dissociation of adsorbed CHCHCCHCHCHCCH into adsorbed CHCHCCHCHCHCC and H on Rh(100) by r²SCAN+rVV10//rev-vdW-DF2 (remark: the same calculation in rev-vdW-DF2 missed its lab check) -> intrinsic activation energy of the surface step, from the adsorbed reactant 0.80 eV
surface step Ru(acac)3* → Ru(CH3C(O)CHC(CH2)O)(acac)2* + H* on a slab of Ru(0001) carrying 3.1 preadsorbed C2H5 per nm², 1.59 nm² cell, acac: acetylacetonate by rev-vdW-DF2 (remark: this method missed its lab check on clean surfaces' barriers) -> intrinsic activation energy of the surface step, from the adsorbed reactant 0.50 eV, coverage-induced shift of the transition-state energy from its clean-surface value, both relative to the gas phase 0.93 eV
surface reaction Mo(CO)2_ads → Mo(CO)_ads + CO_ads on Mo(110) with a C precoverage of 11.6 × 10¹⁴ atoms/cm², 1.12 nm² cell by optB88-vdW//rev-vdW-DF2 (remark: the same calculation in rev-vdW-DF2 missed its lab check on clean surfaces' barriers; the surface itself rearranges; the layer rearranges into a lower form than its reference; the layer has a lower arrangement that the search missed; counts from the reactant's rearranged layer; the search may have missed a lower arrangement of the layer; may include a further rebuilding of the surface) -> intrinsic activation energy of the surface step, from the adsorbed reactant 1.26 eV, reverse barrier height, Eb,rev, from products at infinite separation on the surface 0.75 eV
the reaction CH2CH2CO* → CHCH2CO* + H* on Ir(100) by RPBE//rev-vdW-DF2 -> intrinsic activation energy of the surface step, from the adsorbed reactant 0.34 eV